Calculated properties

At the r2SCAN level, orthorhombic Be4Hf3H in #44 shows a net spin moment of 0.00 μ_B/atom.